a single adatom of Fe at a step of type A (square microfacet) on Ag(111) was studied in transition-state theory on RPBE with r2SCAN+rVV10's prefactor (remark: the same calculation in r2SCAN+rVV10 missed its lab check on barriers; the prefactor is assumed, and may be tenfold off; only a scale, as the barrier is under 3 kT), where its k$_{ex}$,down per path (T = 400 °C) equals 1.3e+11 s⁻¹.

Within transition-state theory on PBEsol with r2SCAN+rVV10's prefactor, a single Sb adatom at a close-packed step of Cu(100) (remark: the same calculation in r2SCAN+rVV10 missed its lab check on barriers; the prefactor is assumed, and may be tenfold off) is found to have a k$_{ex}$,down per path (T = 25 °C) of 140 s⁻¹, a k$_{ex}$,down per path (T = 100 °C) of 16000 s⁻¹, a k$_{ex}$,down per path (T = 250 °C) of 3.6e+06 s⁻¹ and a k$_{ex}$,down per path (T = 400 °C) of 7.3e+07 s⁻¹.